Calculated properties

| compound | space group | system | functional | remark | result |
|---|---|---|---|---|---|
| B-for-Si substitution at the coincidence interface of Ta-terminated TaN(0001) (WC structure type) on Pnma NiSi(010) | - | solute at the most open of the Si sites, 1.42 nm² of interface per solute, matching 5:19 surface unit cells, rotated 7.4°, TaN at 3.5% and -3% strain | r2SCAN | not checked against measurements; an idealized interface, with no sites tried inside the TaN | solute segregation energy, referenced to a substitutional site in bulk NiSi (negative values favour segregation) -0.14 eV |
| tetragonal SrTiO3 | I4/mcm | vacancy of Ti, net spin 1 μB at charge -1 and 0 μB at charge -2, in a metastable form at charge -1 | r2SCAN | one charge is never the lowest (negative U); one charge would lose its carrier to a band; depends on the cell's size; may include a distortion of the host itself; from an extrapolated curve; such barriers missed their lab check, and real ones can be far lower | Marcus barrier for electron capture in charge state -1 0.33 eV; classical hole trapping barrier from configuration-coordinate potential energy curves, defect charge -2 before capture 0.32 eV; Marcus barrier height for hole trapping at the defect with charge -2 0.35 eV |
| ordered Ga0.875Al0.125As | F-43m, cubic | substitutional Sn on the As site (Sn_As), ordered alloy, 16e site, CN = 4 (Ga), mean bond 2.46 Å, μi set to the pure elemental phases | r2SCAN with HSE06 band edges | not checked against measurements | formation energy with the Fermi level at midgap 1.74 eV; q minimizing the formation energy E_f(q) at EF = Eg/2 above the VBM -1 e |
| ordered In0.5Al0.5P | P-4m2, tetragonal | substitutional Ru on the In site (Ru_In) | r2SCAN with HSE06 band edges | less sure for a partly filled d or f shell; a charge may not be stable | (−/2−) thermodynamic transition level above the valence band edge 2.11 eV; (−/2−) thermodynamic transition level below the conduction band edge 0.16 eV |
| bare Ru(0001) | - | C atom (bonded to 2 H, N and C) of intact adsorbed (3-aminopropyl)triethoxysilane, coverage 0.63 per nm² | r2SCAN+rVV10 | - | d(C–H) 1.10 Å; d(C–N) 1.48 Å; d_C-C 1.52 Å; vertical position with respect to the top non-H surface atom prior to adsorption 3.3 Å |
| sphalerite ZnTe | - | substitutional Pb on the Zn site (Pb_Zn) | r2SCAN+rVV10 | - | QTAIM charge of the Pb atom with the defect in the +2 charge state 0.65 e; QTAIM charge of the Pb atom with the defect in the +1 charge state 0.65 e; QTAIM charge of the Pb atom with the defect in the 0 charge state 0.66 e |
| NH2/NH-terminated amorphous Si3N4 after structural rearrangement | - | one impact of a neutral 5 eV O atom, incidence along the surface normal, impact parameter 1.12 Å with respect to N at 4.2 Å depth and 0.41 Å with respect to Si at 5.2 Å depth, surface temperature 0 K, depth counted downward from the top host atom | r2SCAN molecular dynamics | the total energy wasn't well conserved; one trajectory, not a mean; a learned potential made the glass | kinetic energy of the projectile at t = 266.9 fs 0.07 eV |
| a free-standing (110) film of 6 cation layers cut from rutile (P42/mnm) TiO2 | - | 2×1 cell, bare, doped with 2 Sm for Ti and 1 O vacancy per 38 Å² cell, dopants in the middle layers | r2SCAN+rVV10 | not checked against measurements | dopant-induced mean bond-vector change of cation layer 1 (counted from each surface and averaged over both faces) 0.02 Å; dopant-induced mean bond-vector change of cation layer 2 (counted from each surface and averaged over both faces) 0.09 Å; dopant-induced mean bond-vector change of cation layer 3 (counted from each surface and averaged over both faces) 0.78 Å |
| Si substituting for the Ga of a Ga dangling bond with three N back-bonds near the interface of Si3N4 on the polar faces of Al0.25Ga0.75N | - | in Al0.25Ga0.75N, 0.6 Å from the metal-polar Al0.25Ga0.75N(0001)/Si3N4 interface (no. 1) | HISS | one site in one model; the defect moves or rebonds away from this site; a hybrid's energy for a metal is a doubtful reference; not checked against measurements | passivation reaction energy (negative if exothermic) exchanging atoms with Si and α-Ga (Fermi level at mid-gap of Al0.25Ga0.75N) -0.47 eV |
| Si(001)-2×1 with adsorbed H on all spectator sites | - | band of the antisymmetric Si-C stretch of C bonded to four Si (mixed with the Si-Cl stretch of Cl bonded to Si; the lower in wavenumber of 2 such; one mode per cell) at the reacting site after the step SiH2Cl2(g) → SiH2Cl* + Cl* (at the two atoms of one dimer (bare Si and bare C)), 2.4 nm² per periodic cell | PBEsol | not checked against measurements; the product may have lower forms; rough, from few k-points | infrared band strength per cell, summed over the two in-plane axes 220 km/mol |
| tantalum silicide TaSi2 | P6_222, hexagonal | Os interstitial (Os_i) | RPBE on r2SCAN geometries | not checked against measurements | solution energy of Os relative to bulk Os 3.19 eV |
| gas-phase abstraction Rh(MeCp)(chd) + CH3 → Rh(cyclo[C(CH2)CHCHCHCH])(chd) + CH4 | - | chd: 1,3-cyclohexadiene | PW6B95-D3(BJ)//ωB97X-D3(BJ) | the same calculation in ωB97M-V missed its lab check on activation energies | Δ‡H at 298 K (doublet PES, referenced to separated reactants) 30.9 kJ mol⁻¹ |
| gas-phase ligand-exchange reaction SiH2I2 + TiCl4 → SiHClI2 + TiHCl3 | - | - | ωB97M-V//ωB97X-D3(BJ) | - | Eckart-barrier tunneling enhancement factor at the highest saddle point at 100 °C 1; Eckart-barrier tunneling enhancement factor at the highest saddle point at 200 °C 1; Eckart-barrier tunneling enhancement factor at the highest saddle point at 300 °C 1; Eckart-barrier tunneling enhancement factor at the highest saddle point at 400 °C 1 |
| Ni2Al3 | P-3m1 | interstitial N, under 1 bar each of NH3 and H2, if no compound forms | r2SCAN+rVV10 on rescaled r2SCAN geometries | not checked against measurements; the lowest interstitial has a host atom off its site, which may take a high barrier to reach; in the undisturbed crystal it would dissolve less, bind to vacancies more strongly and perhaps move faster | base-10 logarithm of the solid solubility of nitrogen at 100 °C in atoms per matrix atom -14.4; base-10 logarithm of the solid solubility of nitrogen at 400 °C in atoms per matrix atom -7.1; base-10 logarithm of the solid solubility of nitrogen at 800 °C in atoms per matrix atom -3.5 |
| glassy Zn2SiO4 | - | reaction Si-O + H2 → Si-H + H-O of one molecule with one Si-O bond, 1.6 Å Si–O bond, the one site taken for a low TS, attacked Si neighbours 4 O, leaving O neighbours 1 Si and 1 Zn, 109° to the bond, FS | r2SCAN+rVV10 | a learned potential made the glass; other bonds change too; reducing the cations instead may be far more favourable | net atomic charge on the attacked Si (Bader) 3.11 e; atoms-in-molecules (AIM) net charge of the leaving oxygen -1.29 e; atoms-in-molecules (AIM) net charge of the molecule's attacking hydrogen -0.68 e; Bader charge of the transferred hydrogen 0.64 e |
| H3O⁺-accompanied HF cleavage of the Si-N bond of SiF2-NH in the SiF2NH(SiH2NH)3 ring (aq, silicon nitride cluster) | - | explicit solvation by 3 extra waters, 1 molar etchant in preassociated form, associative channel | ωB97M-V/SMD//B3LYP-D4 | this method missed its lab check; in ωB97M-V/SMD it lies below a neighboring minimum, so is no barrier from that side | Gibbs free energy change from the isolated reactants to the second transition state (hydrogen transfer) at 25 °C -8.7 kJ mol⁻¹ |
| amorphous In-Ga oxide (In:Ga = 2:1) | - | O atom (bonded to 3 In at 2.04 to 2.17 Å), defect-free, quenched sample 7 | r2SCAN | such values missed their lab check; a learned potential made the glass | nuclear quadrupole coupling constant C_Q of ¹⁷O 4.68 MHz; EFG asymmetry parameter η 0.78 |
| Li-Sc co-doped wurtzite ZnO with 4.17% Li and 4.17% Sc on the cation sites | - | 0 GPa, one Zn44Li2Sc2O48 quasirandom supercell, spatially uniform +P to −P switching through P6_3/mmc | PBEsol | the same calculation in r2SCAN+rVV10 missed its lab check; real films switch at far lower fields | forward intrinsic coercive field (maximum-slope estimate from the switching path) 15.0 MV/cm; Ec (intrinsic, max. path slope, backward) 14.4 MV/cm |
| Ru on the W site at the coincidence interface between tetragonal WSi2(110) and Ta-terminated TaN(0001) in the WC structure | - | most stable solute position, Γ = 1/0.71 atoms/nm², 4:9 interface supercell, twisted by 0.2°, TaN lattice strained 3.1% and 2.3% | r2SCAN | an idealized interface, with no sites tried inside the TaN | smallest Ru-Si spacing around the Ru solute 2.34 Å; smallest Ru-Ta spacing around the Ru solute 2.69 Å; smallest Ru-W spacing around the Ru solute 2.97 Å; net Bader charge of the Ru solute -1.25 e; Voronoi atomic volume of segregated Ru 12.8 Å^3 |
| NbCl5 adsorbed on Si-terminated NbSi2(10-12) precovered with 13.7 Si per nm² | - | 1.53 nm² cell | r2SCAN+rVV10//rev-vdW-DF2 | the same calculation in rev-vdW-DF2 missed its lab check on clean surfaces; a ligand has nearly left the adsorbed molecule; the layer has a lower arrangement that the search missed | adsorption energy (negative values indicate binding) -1.70 eV |
| TaN | P-6m2 | Ir on Ta's site, rich limits set by the pure elements or spontaneous vacancies, ignoring other compounds | RPBE on r2SCAN geometries | not checked against measurements; may not be converged with the cell's size | solution energy of Ir under Ta-rich conditions, relative to bulk Ir 4.64 eV; solution energy of Ir under N-rich conditions, relative to bulk Ir 2.75 eV |
| amorphous Ga-Zn oxide (Ga:Zn = 1:2) | - | Zn atom (bonded to 4 O; 3.90 Å from the defect) at an O vacancy (charge +2; the missing O was bonded to 1 Ga and 2 Zn; nearest metals Zn at 2.1 Å, Zn at 2.1 Å, Ga at 2.5 Å, Zn at 2.9 Å and Zn at 3.3 Å) | r2SCAN | such values missed their lab check; a learned potential made the glass; includes a lasting rearrangement of the glass | ⁶⁷Zn quadrupole coupling constant (C_Q) -11.3 MHz; EFG asymmetry parameter η 0.27 |
| α-phase AlF3(11-20) | - | ligand transfer F* + B(CH3)3 → CH3* + BF(CH3)2, which hands CH3 to a top Al atom (originally bonded to 5 F), 1.39 nm² slab cell | rev-vdW-DF2//r2SCAN+rVV10 | not checked against measurements | energy of the lowest-energy bound state located relative to the separated reactants -0.79 eV; ΔEr from the lowest-energy bound state found to the separated products 0.97 eV |
| anatase TiO2 | I41/amd | Sc on Ti's site, net spin 1 μB at charge 0 and 0 μB at charge -1 | HSE06 | the same atoms are lower as another defect; such values missed their lab check | effective phonon energy at charge 0, 0/-1 configuration coordinate 38 meV; reorganization energy in charge state -1, from the optimized geometry of charge state 0 1.49 eV; Huang–Rhys factor in charge state -1, starting from the geometry of charge state 0 31; effective phonon energy at charge -1, 0/-1 configuration coordinate 43 meV; full width at half maximum of the emission band at 0 K for electron capture at charge 0 0.63 eV |